Compound & Symmetry & System & Theory & Remark & Effective mass of electrons [m0] \\
\hline
tetragonal Hf$_{2}$Ni$_{2}$GaBi & I-42d, no. 122 & - & DFT-PBEsol & - & 0.52 \\
monoclinic Ag$_{2}$Al$_{2}$S$_{3}$Te & C2, no. 5 & - & DFT (r2SCAN) & - & 0.23 \\
orthorhombic Ca$_{2}$ZnO$_{3}$ & Cmc2$_{1}$, no. 36 & - & HSE12s & - & 0.42 \\
tetragonal Hf$_{2}$SnGeO$_{8}$ & I-4m2, no. 119 & - & DFT-PBEsol & - & 0.41 \\
Zr2Ni2InSb & I-42d & - & DFT-PBEsol & doubtful & 0.49 \\
cubic NaAg$_{3}$ZrS$_{4}$ & P-43m, no. 215 & - & GAM & - & 0.38 \\
monoclinic Bi$_{2}$Sb$_{4}$SeTe$_{8}$ & Cm, no. 8 & - & HLE16 & - & 0.17 \\
monoclinic AuGaS$_{2}$ & Cc, no. 9 & - & r²SCAN+D3(BJ)-ATM+SOC & - & 0.46 \\
tetragonal CsK$_{2}$AsO$_{4}$ & I-42m, no. 121 & - & HSE03 & - & 0.43 \\
Sr6AsP2At3 & C2/m & - & DFT-PBEsol & doubtful & 0.42 \\
monoclinic BiSb$_{5}$SeTe$_{8}$ & Cm, no. 8 & sheet, 2 layers & r²SCAN+D3(BJ) & - & 0.12 \\
monoclinic YScIn$_{2}$N$_{4}$ & P2$_{1}$/m, no. 11 & - & DFT (r2SCAN) & - & 0.18 \\
InAl3GaP3As2 & Cm & - & DFT-PBEsol & doubtful & 0.33 \\
FrK2NbO4 & I-42m & - & DFT (r2SCAN) & - & 0.52 \\
Mg2HgZnS4 & I-42m & - & WC & - & 0.18 \\
Ba2Sr2Bi2S & I4/mmm & - & DFT (r2SCAN) & - & 0.26 \\
monoclinic WMoO$_{6}$ & Pm, no. 6 & - & HSEsol & doubtful & 0.72 \\
monoclinic Ni$_{2}$Ge$_{3}$O$_{8}$ & C2/m, no. 12 & - & r²SCAN+rVV10 & - & 1.43 \\
monoclinic MgCdZnTe$_{3}$ & Cm, no. 8 & - & DFT-PBEsol & - & 0.11 \\
tetragonal RbLiZnS$_{2}$ & I-4m2, no. 119 & - & DFT (r2SCAN) & - & 0.28 \\
tetragonal CdZn$_{4}$O$_{5}$ & I-4, no. 82 & - & N12 & - & 0.15 \\
rhombohedral Ba$_{4}$SSe$_{3}$ & R-3m, no. 166 & - & SOGGA & - & 0.41 \\
monoclinic CaSn$_{2}$Br$_{6}$ & C2/m, no. 12 & sheet, 2 layers & hybrid DFT (HSE06) & - & 0.43 \\
ZrTeS4 & P2/m & sheet, 1 layer & rVV10 & doubtful & 0.23 \\